Calculated properties

Calculations on scandium rhenium carbide (Sc₃ReC₄) (space group Immm, #71) (no spin) with r2SCAN meta-GGA yield a theoretical density of 6.59 g/cm³, a cohesive energy Ec of 6.79 eV atom⁻¹ and a D(EF) of 0.17 per eV per atom. With r2SCAN meta-GGA, we obtain for thorium carbide (Th₆C) (space group C2/m, #12) a theoretical density of 11.38 g/cm³, a ΔE vs. competing phases of 38 meV atom⁻¹, a cohesive energy Ec of 6.27 eV atom⁻¹ and a D(EF) of 1.05 per eV per atom. With r2SCAN meta-GGA, we obtain for Li₂Cd₃B₂S₇ (space group P1, #1) a theoretical density of 3.39 g/cm³ and a cohesive energy Ec of 3.63 eV atom⁻¹. With rev-vdW-DF2, we obtain for magnesium gallium bismuth telluride (MgGaBi₃Te) (space group P-3m1, #164) a theoretical density of 7.07 g/cm³, a ΔE vs. competing phases of 105 meV atom⁻¹ and a D(EF) of 0.14 per eV per atom. With r²SCAN+rVV10, we obtain for TlNbOI₄ (space group C2, #5) a theoretical density of 6.03 g/cm³, a ΔE vs. competing phases of -8 meV atom⁻¹ and a cohesive energy Ec of 3.62 eV atom⁻¹. With r2SCAN meta-GGA, we obtain for IrCuSnSb (space group P3m1) a theoretical density of 10.64 g/cm³, a cohesive energy Ec of 4.36 eV atom⁻¹ and a D(EF) of 0.393 per eV per atom. Calculations on molybdenum beryllium carbide (MoBe₂C₂) (space group P6₃/mmc, #194) with r2SCAN meta-GGA yield a theoretical density of 5.67 g/cm³, a ΔE vs. competing phases of -1 meV atom⁻¹, a cohesive energy Ec of 5.92 eV atom⁻¹ and a D(EF) of 0.01 per eV per atom. With r2SCAN meta-GGA, we obtain for lanthanum silver tin sulfide (La₃AgSnS₇) (space group P6₃, #173) a theoretical density of 5.00 g/cm³, a ΔE vs. competing phases of -17 meV atom⁻¹ and a cohesive energy Ec of 4.97 eV atom⁻¹. In experiments on La3AgSnS7 (P63), the density is 5.158 g/cm³ (hexagonal, X-ray density). Calculations on potassium strontium magnesium iodide (K₂SrMgI₆) (space group Cmc2₁, #36) with r2SCAN meta-GGA yield a theoretical density of 3.52 g/cm³, a ΔE vs. competing phases of 19 meV atom⁻¹ and a cohesive energy Ec of 2.90 eV atom⁻¹. With r²SCAN+rVV10, we obtain for CsHgSiTe3 (space group C2/m) a theoretical density of 5.57 g/cm³, a ΔE vs. competing phases of 16 meV atom⁻¹ and a cohesive energy Ec of 2.79 eV atom⁻¹. Calculations on Sr3Ni6Zn2Ge (space group P-3m1) with r2SCAN meta-GGA yield a theoretical density of 5.91 g/cm³, a ΔE vs. competing phases of 11 meV atom⁻¹, a cohesive energy Ec of 3.59 eV atom⁻¹ and a D(EF) of 0.54 per eV per atom. With r2SCAN meta-GGA, we obtain for chromium uranium oxide (Cr₂UO₆) (space group P-31m, #162) a theoretical density of 7.29 g/cm³ and a cohesive energy Ec of 6.09 eV atom⁻¹. In experiments on Cr2UO6 (phase not stated), the density is 7.31 g/cm³ (calculated from X-ray cell, powder X-ray diffraction). Calculations on CuAlSi₂P₄ (space group I-4, #82) with r2SCAN meta-GGA yield a theoretical density of 3.04 g/cm³, a ΔE vs. competing phases of -14 meV atom⁻¹ and a cohesive energy Ec of 4.20 eV atom⁻¹. With r²SCAN+rVV10, we obtain for Ti2Pd2Al (space group I4/mmm) a theoretical density of 7.36 g/cm³, a ΔE vs. competing phases of 9 meV atom⁻¹, a cohesive energy Ec of 5.13 eV atom⁻¹ and a D(EF) of 0.62 per eV per atom. With DFT (PBEsol), we obtain for intermetallic Ca₂Mg₁₇ (space group R-3m, #166) a theoretical density of 1.75 g/cm³ and a D(EF) of 0.47 per eV per atom. Calculations on Cs2Ag2Cl (space group P4/mmm) with vdW-DF3-opt2 yield a theoretical density of 5.29 g/cm³, a ΔE vs. competing phases of 83 meV atom⁻¹ and a D(EF) of 0.25 per eV per atom. With r2SCAN meta-GGA, we obtain for CaMg2Pd4 (space group I4/mmm) a theoretical density of 6.87 g/cm³, a ΔE vs. competing phases of 148 meV atom⁻¹, a cohesive energy Ec of 3.70 eV atom⁻¹ and a D(EF) of 0.37 per eV per atom. With vdW-DF3-opt2, we obtain for lead niobium molybdenum sulfide (Pb₂NbMoS₄) (space group P-6m2, #187) a theoretical density of 7.03 g/cm³, a ΔE vs. competing phases of 54 meV atom⁻¹ and a D(EF) of 0.48 per eV per atom. With r2SCAN meta-GGA, we obtain for intermetallic Ra₂PtGa (space group R3m, #160) a theoretical density of 7.30 g/cm³, a ΔE vs. competing phases of 32 meV atom⁻¹, a cohesive energy Ec of 3.48 eV atom⁻¹ and a D(EF) of 0.87 per eV per atom. Calculations on Sn(NH₂)I (space group Immm, #71) with optB86b-vdW yield a theoretical density of 3.88 g/cm³ and a ΔE vs. competing phases of 24 meV atom⁻¹. Calculations on intermetallic Sr₂Au₃Zn (space group Pmm2, #25) with r²SCAN+rVV10 yield a theoretical density of 9.30 g/cm³, a ΔE vs. competing phases of 2 meV atom⁻¹, a cohesive energy Ec of 3.52 eV atom⁻¹ and a D(EF) of 0.45 per eV per atom. Calculations on calcium thorium arsenide (CaTh₂As₃) (space group Immm, #71) with r2SCAN meta-GGA yield a theoretical density of 7.42 g/cm³, a ΔE vs. competing phases of 3 meV atom⁻¹, a cohesive energy Ec of 5.37 eV atom⁻¹ and a D(EF) of 0.35 per eV per atom. Calculations on KCu4P2 (space group R-3m) with r²SCAN+rVV10 yield a theoretical density of 5.19 g/cm³, a ΔE vs. competing phases of -10 meV atom⁻¹, a cohesive energy Ec of 3.76 eV atom⁻¹ and a D(EF) of 0.23 per eV per atom. With r2SCAN meta-GGA, we obtain for lanthanum indium oxide (LaInO₂) (space group R-3m, #166) a theoretical density of 6.17 g/cm³ and a ΔE vs. competing phases of 352 meV atom⁻¹. With r2SCAN meta-GGA, we obtain for intermetallic Na₃Ba₅Pt (space group I4mm, #107) a theoretical density of 3.46 g/cm³, a ΔE vs. competing phases of 21 meV atom⁻¹, a cohesive energy Ec of 2.37 eV atom⁻¹ and a D(EF) of 0.52 per eV per atom. With r²SCAN+rVV10, we obtain for silver gold oxide (AgAuO₃) (space group Cc, #9) a theoretical density of 9.28 g/cm³, a ΔE vs. competing phases of 59 meV atom⁻¹ and a cohesive energy Ec of 3.25 eV atom⁻¹. Calculations on AgZn2GaSe4 (space group I-4) with r2SCAN meta-GGA yield a theoretical density of 5.45 g/cm³, a ΔE vs. competing phases of 21 meV atom⁻¹ and a cohesive energy Ec of 3.02 eV atom⁻¹. With DFT (PBEsol), we obtain for gold thallium arsenide (AuTl₂As) (space group P6₃/mmc, #194) a theoretical density of 10.58 g/cm³ and a D(EF) of 0.22 per eV per atom. Calculations on barium thorium phosphide (BaTh₂P₃) (space group P-3m1, #164) with r²SCAN+rVV10 yield a theoretical density of 6.87 g/cm³, a ΔE vs. competing phases of 5 meV atom⁻¹, a cohesive energy Ec of 5.89 eV atom⁻¹ and a D(EF) of 0.30 per eV per atom. Calculations on Pb₂InSbO₆ (space group R3, #146) with r2SCAN meta-GGA yield a theoretical density of 9.00 g/cm³, a ΔE vs. competing phases of 58 meV atom⁻¹ and a cohesive energy Ec of 4.28 eV atom⁻¹. With r²SCAN+rVV10, we obtain for Cs3(NO3)I2 (space group P321) a theoretical density of 4.12 g/cm³ and a cohesive energy Ec of 3.44 eV atom⁻¹. With r2SCAN meta-GGA, we obtain for lead niobium sulfide (PbNb₂S₄) (space group R-3m, #166) a theoretical density of 5.82 g/cm³, a cohesive energy Ec of 5.04 eV atom⁻¹ and a D(EF) of 0.587 per eV per atom.